{"formula": "Si2Te3S", "sg": "Cm", "xc": "r2SCAN+rVV10", "Si 3p PDOS per atom integrated over occupied states": 2.4, "Te 5s PDOS per atom integrated over occupied states": 1.8, "occupied Te 5s band centre relative to the VBM [eV]": -10.51, "Te 5p PDOS per atom integrated over occupied states": 4.2, "occupied Te 5p band centre relative to the VBM [eV]": -2.17, "S 3p PDOS per atom integrated over occupied states": 4.5}
{"formula": "SrFeO3 (strontium ferrate(IV))", "sg": "C222_1", "xc": "r2SCAN+U", "Fe 3d PDOS per atom integrated over occupied states": 5.6, "occupied Fe 3d band centre relative to the VBM [eV]": -5.83, "O 2p PDOS per atom integrated over occupied states": 5.1, "occupied O 2p band centre relative to the VBM [eV]": -2.67}
{"formula": "KAsF6 (potassium hexafluoroarsenate)", "sg": "R-3", "xc": "DFT (r2SCAN)", "F 2p PDOS per atom integrated over occupied states": 5.6, "occupied F 2p band centre relative to the VBM [eV]": -1.67}
{"formula": "Nb10Ge7", "sg": "P-3m1", "xc": "DFT (r2SCAN)", "Nb 4d PDOS per atom integrated over occupied states": 4.3, "normalized first moment of the occupied Nb 4d projected density of states about EF [eV]": -2.70, "Ge 4s PDOS per atom integrated over occupied states": 1.2, "normalized first moment of the occupied Ge 4s projected density of states about EF [eV]": -9.75, "Ge 4p PDOS per atom integrated over occupied states": 2.8, "normalized first moment of the occupied Ge 4p projected density of states about EF [eV]": -3.80}
{"formula": "Sn4AuPd", "sg": "P2_1/c", "xc": "DFT (r2SCAN)", "Sn 5p PDOS per atom integrated over occupied states": 2.5, "normalized first moment of the occupied Sn 5p projected density of states about EF [eV]": -3.13}
{"formula": "PdSiP", "sg": "C2/m", "xc": "DFT (r2SCAN)", "Pd 4d PDOS per atom integrated over occupied states": 9.3, "normalized first moment of the occupied Pd 4d projected density of states about EF [eV]": -3.33, "Si 3p PDOS per atom integrated over occupied states": 2.5, "P 3p PDOS per atom integrated over occupied states": 3.7, "normalized first moment of the occupied P 3p projected density of states about EF [eV]": -4.47}
{"formula": "BeDyCsSe3", "sg": "P2_1/m", "xc": "r2SCAN+rVV10", "Cs 5p PDOS per atom integrated over occupied states": 6.0, "occupied Cs 5p band centre relative to the VBM [eV]": -8.07, "Dy 5d PDOS per atom integrated over occupied states": 1.8, "Se 4p PDOS per atom integrated over occupied states": 4.7, "occupied Se 4p band centre relative to the VBM [eV]": -1.83}
{"formula": "LaP3O9 (lanthanum metaphosphate)", "sg": "C222_1", "xc": "DFT (r2SCAN)", "O 2p PDOS per atom integrated over occupied states": 4.9, "occupied O 2p band centre relative to the VBM [eV]": -2.90}
{"formula": "La2Co3Ni", "sg": "R-3m", "xc": "DFT (r2SCAN)", "La 5d PDOS per atom integrated over occupied states": 2.6, "normalized first moment of the occupied La 5d projected density of states about EF [eV]": -2.71, "La 4f PDOS per atom integrated over occupied states": 0.3, "normalized first moment of the occupied La 4f projected density of states about EF [eV]": -1.87, "Co 3d PDOS per atom integrated over occupied states": 7.8, "normalized first moment of the occupied Co 3d projected density of states about EF [eV]": -2.41}
{"formula": "Ni3As2 (trinickel diarsenide)", "sg": "Ibam", "xc": "DFT (r2SCAN)", "Ni 3d PDOS per atom integrated over occupied states": 8.9, "normalized first moment of the occupied Ni 3d projected density of states about EF [eV]": -2.12, "As 4s PDOS per atom integrated over occupied states": 1.7, "normalized first moment of the occupied As 4s projected density of states about EF [eV]": -11.70, "As 4p PDOS per atom integrated over occupied states": 3.6, "normalized first moment of the occupied As 4p projected density of states about EF [eV]": -4.46}
{"formula": "AcIn2KBr6", "sg": "R3", "xc": "r2SCAN+rVV10", "Ac 5f PDOS per atom integrated over occupied states": 0.4, "occupied Ac 5f band centre relative to the VBM [eV]": -2.05, "Br 4p PDOS per atom integrated over occupied states": 5.4, "occupied Br 4p band centre relative to the VBM [eV]": -2.13}
{"formula": "SnPd2Y", "sg": "P2_1/m", "xc": "DFT (r2SCAN)", "Sn 5p PDOS per atom integrated over occupied states": 2.9, "normalized first moment of the occupied Sn 5p projected density of states about EF [eV]": -3.06}
{"formula": "PaHIBr", "sg": "R3m", "xc": "r2SCAN+rVV10", "Pa 6d PDOS per atom integrated over occupied states": 2.3, "normalized first moment of the occupied Pa 6d projected density of states about EF [eV]": -5.01, "Pa 5f PDOS per atom integrated over occupied states": 2.0, "normalized first moment of the occupied Pa 5f projected density of states about EF [eV]": -1.02, "H 1s PDOS per atom integrated over occupied states": 1.0, "normalized first moment of the occupied H 1s projected density of states about EF [eV]": -5.37}
{"formula": "In2TiMg", "sg": "P4/mmm", "xc": "DFT (r2SCAN)", "Ti 3d PDOS per atom integrated over occupied states": 3.1, "normalized first moment of the occupied Ti 3d projected density of states about EF [eV]": -1.53, "In 5s PDOS per atom integrated over occupied states": 1.2, "normalized first moment of the occupied In 5s projected density of states about EF [eV]": -6.25, "In 5p PDOS per atom integrated over occupied states": 2.6, "normalized first moment of the occupied In 5p projected density of states about EF [eV]": -3.31}
{"formula": "LaNi2O4", "sg": "C2/c", "xc": "r2SCAN+U", "La 5d PDOS per atom integrated over occupied states": 1.1, "occupied La 5d band centre relative to the VBM [eV]": -3.33, "La 4f PDOS per atom integrated over occupied states": 0.2, "occupied La 4f band centre relative to the VBM [eV]": -2.33, "Ni 3d PDOS per atom integrated over occupied states": 8.1, "occupied Ni 3d band centre relative to the VBM [eV]": -3.61}
{"formula": "La3S4", "sg": "I-43d", "xc": "DFT (r2SCAN)", "La 5d PDOS per atom integrated over occupied states": 1.8, "La 4f PDOS per atom integrated over occupied states": 0.2, "normalized first moment of the occupied La 4f projected density of states about EF [eV]": -3.04, "S 3p PDOS per atom integrated over occupied states": 4.6, "normalized first moment of the occupied S 3p projected density of states about EF [eV]": -4.51}
{"formula": "Y6Si2SeS3", "sg": "C2/m", "xc": "DFT (r2SCAN)", "Y 4d PDOS per atom integrated over occupied states": 2.0, "Si 3p PDOS per atom integrated over occupied states": 3.2, "normalized first moment of the occupied Si 3p projected density of states about EF [eV]": -1.86, "Se 4p PDOS per atom integrated over occupied states": 4.6, "normalized first moment of the occupied Se 4p projected density of states about EF [eV]": -4.76, "S 3p PDOS per atom integrated over occupied states": 4.7}
{"formula": "Sn3Rh2Zr3", "sg": "P-62m", "xc": "DFT (r2SCAN)", "Sn 5p PDOS per atom integrated over occupied states": 2.8, "normalized first moment of the occupied Sn 5p projected density of states about EF [eV]": -3.35}
{"formula": "RbAlW2O8 (rubidium aluminum tungstate)", "sg": "P-3m1", "xc": "DFT (r2SCAN)", "O 2p PDOS per atom integrated over occupied states": 4.9, "occupied O 2p band centre relative to the VBM [eV]": -2.07}
{"formula": "InZnZr2", "sg": "P4/mmm", "xc": "DFT (r2SCAN)", "Zr 4d PDOS per atom integrated over occupied states": 3.3, "normalized first moment of the occupied Zr 4d projected density of states about EF [eV]": -1.55, "Zn 3d PDOS per atom integrated over occupied states": 9.9, "normalized first moment of the occupied Zn 3d projected density of states about EF [eV]": -7.14, "In 5s PDOS per atom integrated over occupied states": 1.1, "normalized first moment of the occupied In 5s projected density of states about EF [eV]": -6.13}
{"formula": "CrRh4CuGa2", "sg": "P4/mmm", "xc": "DFT (r2SCAN)", "Cr 3d PDOS per atom integrated over occupied states": 4.8, "normalized first moment of the occupied Cr 3d projected density of states about EF [eV]": -2.33, "Rh 4d PDOS per atom integrated over occupied states": 8.4, "normalized first moment of the occupied Rh 4d projected density of states about EF [eV]": -2.78, "Cu 3d PDOS per atom integrated over occupied states": 9.7, "normalized first moment of the occupied Cu 3d projected density of states about EF [eV]": -2.39}
{"formula": "Bi2Y2Cs2S", "sg": "I4/mmm", "xc": "r2SCAN+rVV10", "Cs 5p PDOS per atom integrated over occupied states": 6.0, "normalized first moment of the occupied Cs 5p projected density of states about EF [eV]": -9.66, "Y 4d PDOS per atom integrated over occupied states": 1.9, "Bi 6s PDOS per atom integrated over occupied states": 1.7, "normalized first moment of the occupied Bi 6s projected density of states about EF [eV]": -10.01, "Bi 6p PDOS per atom integrated over occupied states": 4.2}
{"formula": "Ti2NiAg2Se6", "sg": "P-31m", "xc": "DFT (r2SCAN)", "Se 4p PDOS per atom integrated over occupied states": 4.7, "occupied Se 4p band centre relative to the VBM [eV]": -3.26}
{"formula": "γ-Zn8Au5", "xc": "DFT (r2SCAN)", "Au 5d PDOS per atom integrated over occupied states": 9.8, "normalized first moment of the occupied Au 5d projected density of states about EF [eV]": -5.28, "Zn 3d PDOS per atom integrated over occupied states": 10, "normalized first moment of the occupied Zn 3d projected density of states about EF [eV]": -7.87}